Calculated properties

Crystal & Space group & Case & Functional & Remark & Result \\
\hline
β-Si$_3$N$_4$(0001) (NH$_2$: 6.0 nm⁻², NH: 6.0 nm⁻²) & - & band of the umbrella of CH3 bonded to C (mixed with the wag of CH2 bonded to C and N; one mode per cell) at the reacting site after the step N-Hf(NH2)(NEtMe)2* + NH3 → N-Hf(NH2)2(NEtMe)* + HNEtMe (earlier: Hf(NEtMe)4 binds at N-H and loses NEtMe as HNEtMe, then NH3 replaces the grafted group's NEtMe with NH2, releasing HNEtMe), cell area 1.5 nm² & GGA-PBEsol & not checked against measurements; the product may have lower forms & per-cell infrared absorption intensity for light polarized normal to the surface 0.3 km/mol \\
a free-standing (100) film of 6 cation layers cut from polar orthorhombic (Pca21) HfO2 & - & polar axis c, 1×2 cell, bare, doped with 1 N for O and 1 F for O per 51 Å² cell, dopants in the second cation layer & r2SCAN+rVV10 & not checked against measurements; the doped film is only metastable & N incorporation energy from HF and NH$_3$ with H$_2$O formed 1.927 eV per N; vacuum-level offset of the doped film minus that of the undoped film (dopant-side face relative to the opposite face) -0.42 eV \\
α-alumina & R$\bar{3}$c, #167 & Al self-interstitial (Al$_{i}$), net spin moment: 1 μB for charge 0, 0 μB for charge -1, metastable defect configuration for charge -1 & r²SCAN & such energies were too low in their lab check & Franck-Condon photoionization energy for electron release from charge -1 1.82 eV; vertical emission energy for radiative hole capture at charge state -1 5.33 eV \\
one S atom on free-standing monolayer h-BN with a 21.8° tilt boundary of pentagons and heptagons, with B-B bonds & - & the relaxed defect's two sides differ, and one is called the upper & transition-state theory on rev-vdW-DF2 on r2SCAN+rVV10 geometries & not checked against measurements; bonds of the sheet break open; a lower site may be missing; the atom probably desorbs more easily than it passes; rough, by a factor of ten or more; no tunnelling & log10 of the hopping rate through the sheet in s⁻¹ from the landing site of a guest approaching from above, 25 °C -66.5; log10 of the hopping rate through the sheet in s⁻¹ from the landing site of a guest approaching from above, 400 °C -22.4 \\
fluorinated wurtzite ZnO(10-10), with 11.9 F per nm² & - & Cl atom (in Cl3Ti; bonded to Ti, and to 2 Zn of the surface) of reacted TiCl4 (split into Cl3Ti (on F, O and Zn) and Cl (on Zn)), coverage 0.75 per nm² & r2SCAN on r2SCAN+rVV10 geometries & the surface is metastable, as it has a lower form; other products may be lower & ground-state QTAIM charge of Cl -0.60 e; atoms-in-molecules (AIM) charge on Cl with the core vacancy present and its charge counted 0.04 e; adsorbate's uptake of Bader electrons in response to core ionisation (overstates the charge transfer) 0.31 \\
SiC & P63mc & F on C's site at the Si core of the Frank partial of vacancy type, 4H polytype, Burgers vector 1/4[0001], line along ⟨11-20⟩, fault plane (0001), lowest core structure found, one defect per 12.3 Å of line & HSE06 on r2SCAN geometries & not checked against measurements & thermodynamically stable defect charge state at the core, midgap Fermi level 0.00 e; lowest-formation-energy charge state in the bulk crystal, E$_F$ at midgap 1 e; ε(+1/0) − E$_{VBM}$,bulk at the core 1.55 eV; ε(0/-1) − E$_{VBM}$,bulk at the core 2.11 eV; (+3/+1) transition level above the bulk valence band maximum for the defect in bulk material 1.12 eV; (+1/0) transition level above the bulk valence band maximum for the defect in bulk material 2.88 eV \\
aluminum nitride (AlN) & - & complex of a B-on-Al substitution and a N vacancy (BAl–VN), charge +2, spin 1/2, about Cs symmetry, nucleus: Al with 3 N at 1.84 to 1.85 Å, with the most spin, mean of 2 alike & r2SCAN on HSE06 geometries & the isotropic part lacks core polarization & ²⁷Al isotropic hyperfine coupling constant 114 MHz; axial part b of the aluminum-27 hyperfine interaction (A∥ = A$_{iso}$ + 2b) 16.2 MHz \\
AlCTa$_2$ & P6$_3$/mmc, #194 & Ir-on-Ta substitution (IrTa) & r²SCAN & - & magnetic moment on the Ir atom 0 Bohr magnetons; Ω$_{rel}$ -2.7 Å3; shortest Ir-C interatomic distance 2.27 Å; shortest Ir-Al interatomic distance 2.63 Å \\
clean (110) surface of InP & - & reaction Ga(C2H5)3(g) → Ga(C2H5)2* + C2H5* (dissociative adsorption; Ga(C2H5)2 goes to the P atom and C2H5 to the In atom) at two bonded surface atoms (bare In and bare P), 1.47 nm² supercell & HSE06-D3(BJ)//r2SCAN+rVV10 & r2SCAN+rVV10 missed its lab check on barriers; a higher saddle may lie on the way & energy barrier relative to the adsorbed reactants 0.41 eV; E(TS) − E(separated reactants) -1.28 eV; ΔE‡_rev 0.43 eV \\
ferroelectric orthorhombic (Pca2_1) Hf$_{0.5}$Zr$_{0.5}$O$_2$(111) sandwiched between short-circuited Rh(111) electrodes & - & 6 cation planes thick, ordered alloy, fcc Rh strained to fit the film, abrupt single-domain model, polarization counted from cubic fluorite, with 1 O removed for each outermost cation at its top interface, polarized away from the top interface & PBEsol on r2SCAN+rVV10 geometries & the same calculation in HSE06 missed its lab check & Schottky barrier for electrons Φ$_{Bn}$ (P away from the contact) 1.42 eV; electron Schottky barrier height with polarization pointing toward the interface 1.81 eV; hole barrier height for polarization directed away from the interface 2.60 eV; Schottky barrier for holes Φ$_{Bp}$ (P toward the contact) 2.20 eV \\
thermal ALD of MoSi₂ by sequential Mo(CO)₆ and then SiH₄ exposures on Mo/Si-terminated tetragonal-phase MoSi₂(110) & - & doses: 10 Pa for 2 s then 100 Pa for 10 s, with 5 s purges & a mean-field microkinetic model on optB88-vdW//rev-vdW-DF2 (worse than guessing on published processes) & this model missed its lab check; growth from the precursor alone may be false; the model has no sink for the precursor's carbon, so any that stays limits growth; unlimited, CVD-like growth from an endless supply of gas, with solid C favoured; the precursor alone deposits more if its residues can form a compound; not yet steady & net Mo growth per cycle at 300 °C 5.5 atoms/nm²; net Si growth per cycle at 300 °C 11 atoms/nm² \\
amorphous ZnSnO3 & - & reaction Zn-O + H2O → Zn-OH + H-O of one molecule with one Zn-O bond, at one 2.06 Å bond picked as typical, with the attacked Zn bonded to 5 O, and the leaving O to 2 Sn and 2 Zn at angles of 104°, 109° and 110° to the bond & r2SCAN+rVV10 & not checked against measurements; a learned potential made the glass; other bonds change too; the search is unsure in glasses with a metal; the energy may include a settling of the glass & energy of the unreacted molecule adjacent to the bond vs. the isolated molecule and guest-free glass 0.90 eV \\